Compound	Space group	System	Theory	Remark	Result
Ti2W2C3	R3m	hafnium incorporated on the titanium sublattice (Hf_Ti) (3-fold site), 1 in 8	HISS	-	density of states within about 0.4 eV of the Fermi level 0.266 states/eV per atom
NiRhCo8Pt	Cm	-	HISS	doubtful: the run may have ended in a false, metastable or unconverged electronic or spin state	density of states within about 0.4 eV of the Fermi level 0.246 states/eV per atom; spin polarisation near the Fermi level -16.23 %; largest spin moment on one atom 2.370 μB
ScNb2Rh9	P4/mmm	platinum incorporated on the rhodium sublattice (Pt_Rh) (site 4 of 4), 11.1% Pt	DFT-LDA	-	density of states within about 0.4 eV of the Fermi level 0.712 states/eV per atom
VMoF6	P4/mmm	-	GGA-PBEsol	doubtful: two programs disagree under PBEsol	density of states within about 0.4 eV of the Fermi level 0.432 states/eV per atom; spin polarisation near the Fermi level 95.39 %
Ti4SiC2S	P-6m2	B substituting for C, 1 in 8	HISS	-	density of states within about 0.4 eV of the Fermi level 0.255 states/eV per atom
ScRuPtSn	I-4m2	-	GGA-PBEsol	-	density of states within about 0.4 eV of the Fermi level 0.295 states/eV per atom
Cr3MnGa2	P4mm	germanium incorporated on the gallium sublattice (Ge_Ga) (next to 6 Cr, 4 Ga and 4 Mn), 1 in 8	r²SCAN+rVV10	-	density of states within about 0.4 eV of the Fermi level 0.724 states/eV per atom
Ca3AuAl3Ge2	P31m	-	SCAN	-	density of states within about 0.4 eV of the Fermi level 0.188 states/eV per atom
Sr2Ir3CuGe4	C222	silicon incorporated on the germanium sublattice (Si_Ge) (site 1 of 3), 1 in 12	AM05	-	density of states within about 0.4 eV of the Fermi level 0.574 states/eV per atom
SrRuO3	C222_1	potassium incorporated on the strontium sublattice (K_Sr) (10-fold site), 1 in 8	HSE	doubtful: the cell isn't fully relaxed	density of states within about 0.4 eV of the Fermi level 0.230 states/eV per atom
Be17Ta2	R-3m	-	r²SCAN	-	density of states within about 0.4 eV of the Fermi level 0.165 states/eV per atom
SrCuGaN	P4/nmm	-	GGA-PBEsol	-	density of states within about 0.4 eV of the Fermi level 0.287 states/eV per atom